DFT results

LDA run on Ga4Te2SeS in P3m1, -1.2% biaxial strain in the (0001) plane finished: E_strained − E_unstrained = 2.366 meV per atom, avg. in-plane stress (+ = tension) = -1.269 GPa
SevenNet-0 (machine-learned potential) run on Cd3HgTe4 in Pm, +3% uniaxial strain along [010] finished: E_strained − E_unstrained = 2.587 meV per atom, stress along the uniaxial loading direction (positive for tension) = 0.738 GPa